{"formula": "F-43m InAs host with silicon incorporated at 1.56% of the arsenic lattice positions (2.8×10²⁰ cm⁻³)", "case": "neutral dopant repeated periodically, cell clamped at the dopant-free r2SCAN+rVV10 lattice, SO coupling ignored", "xc": "LAK on r²SCAN geometries", "remark": "not checked against measurements", "valence band maximum minus Fermi energy for the pristine crystal with an equal number of holes in the rigid-band picture [eV]": 0.111, "rigid-band density of states at the Fermi level of the undoped host at the same hole concentration [per eV per cm³]": 3.8e+21}
{"formula": "bulk Ge (Fd-3m) containing Ga_Ge defects at a site fraction of 1.85% (8.1×10²⁰ cm⁻³)", "case": "periodically repeated neutral dopants, lattice constants fixed at the undoped r2SCAN values, no SOC, L-point conduction band edge", "xc": "LAK on r²SCAN geometries", "remark": "not checked against measurements", "distance of EF below the VB edge (undoped host, equal number of holes, jellium countercharge) [eV]": 0.357}
{"formula": "WS2 (2H polytype, P63/mmc) containing 3.7×10²⁰ Ta atoms per cm³ on 2% of its W lattice sites", "case": "layered bulk, neutral dopants in a periodic supercell, undoped r2SCAN+rVV10 lattice parameters, without SOC", "xc": "r²SCAN on r²SCAN+rVV10 geometries", "remark": "not checked against measurements", "distance of EF below the VB edge (undoped host, equal number of holes, jellium countercharge) [eV]": 0.268}
{"formula": "WS2 (2H polytype, P63/mmc) containing 5.7×10²⁰ Ta atoms per cm³ on 3.12% of its W lattice sites", "case": "layered bulk, neutral dopants in a periodic supercell, undoped r2SCAN+rVV10 lattice parameters, without SOC", "xc": "HSE06 on r²SCAN+rVV10 geometries", "remark": "not checked against measurements", "valence band maximum minus Fermi energy for the pristine crystal with an equal number of holes in the rigid-band picture [eV]": 0.382, "rigid-band density of states at the Fermi level of the undoped host at the same hole concentration [per eV per cm³]": 2.5e+21}
{"formula": "Si (Fd-3m) with Ga on 1.85% of the Si sites (9.2×10²⁰ cm⁻³)", "case": "periodic array of neutral dopants, at the undoped r2SCAN lattice, no spin-orbit coupling", "xc": "LAK on r²SCAN geometries", "remark": "not checked against measurements", "distance of EF below the VB edge (undoped host, equal number of holes, jellium countercharge) [eV]": 0.283}
{"formula": "GaAs (F-43m) with C on 3.12% of the As sites (6.9×10²⁰ cm⁻³)", "case": "periodic array of neutral dopants, at the undoped r2SCAN lattice, no spin-orbit coupling", "xc": "HSE06 on r²SCAN geometries", "remark": "not checked against measurements", "distance of EF below the VB edge (undoped host, equal number of holes, jellium countercharge) [eV]": 0.232}
{"formula": "SiGe (F-43m) with B on 3.7% of the Si sites (8.7×10²⁰ cm⁻³)", "case": "ordered alloy, periodic array of neutral dopants, at the undoped r2SCAN lattice, no spin-orbit coupling", "xc": "r²SCAN", "remark": "not checked against measurements", "valence band maximum minus Fermi energy for the pristine crystal with an equal number of holes in the rigid-band picture [eV]": 0.328, "rigid-band density of states at the Fermi level of the undoped host at the same hole concentration [per eV per cm³]": 4.3e+21}
{"formula": "cubic SiC (3C, F-43m) with 3.7% of the silicon atoms replaced by boron (1.8×10²¹ cm⁻³)", "case": "regularly spaced neutral dopants, constrained to the pristine r2SCAN cell, no SO coupling", "xc": "r²SCAN", "remark": "not checked against measurements", "distance of EF below the VB edge (undoped host, equal number of holes, jellium countercharge) [eV]": 0.179}